Simulation summary

formula	case	functional	remark	log10(net TOF / s⁻¹) at 150 °C, without competing reactions	log10(net TOF / s⁻¹) at 250 °C, without competing reactions	log10(net TOF / s⁻¹) at 350 °C, without competing reactions
amorphous HfO2 with 6.7 OH/nm²	reaction [C8H17S]* + Hf(NMe2)4 → NMe2* + [C8H17S]Hf(NMe2)3 (Hf(NMe2)4 = tetrakis(dimethylamido)hafnium) at a full inhibitor layer of 1-octanethiol (bound by OctSH + OH* → C8H17S* + H2O; 4.2 per nm²), in-plane cell area 1.19 nm², pressure of the gas 10 Pa	transition-state theory on optB88-vdW//r2SCAN+rVV10	not checked against measurements; a higher saddle may lie on the way; from a constrained structure, not a true saddle; one patch of a glass that a learned potential made; the separated products may be too high; with estimated vibrations	-34.3	-29.2	-25.8